| Compound | Space group | Theory | Remark | Volume [Å³/atom] |
|---|---|---|---|---|
| AlLa2Mg | P4/mmm | PBEsol | - | 28.1 |
| RuLaBa2S6 | Fm-3m | PBEsol | not the ground state | 25.2 |
| ScSr2O3Cl | P4/nmm | PBEsol | - | 16.5 |
| IrMn3TiHf3 | Pmmm | PBEsol | - | 15.1 |
| Co2TiZr2Si3 | Cmc2_1 | MACE-MPA-0 (machine-learned potential) | - | 14.9 |
| Sn3HfCd4O12 | P-1 | PBEsol | - | 12.2 |
| CuAg2Mg | Fm-3m | MACE-MPA-0 (machine-learned potential) | - | 16.5 |
| BiInS2 | Cm | vdW-DF2 | - | 30.6 |
| InAl3Zn2Si2N8 | C2 | SG4 | - | 10.8 |
| InCs2Br5 | P4/mmm | vdW-DF3-opt2 | - | 39.6 |
| Hg2Cd3S2Te3 | R3m | r2SCAN | - | 31.3 |
| BaCaZnP2 | Cmc21 | PBEsol | - | 24.0 |
| Rh5NiAl6 | Immm | HISS | - | 12.8 |
| In2ScTe4 | C2/m | rev-vdW-DF2 | - | 34.2 |
| Hf2Y4As3P3 | Cm | BEEF-vdW | - | 21.9 |
| PtLa | Fm-3m | rev-vdW-DF2 | - | 27.4 |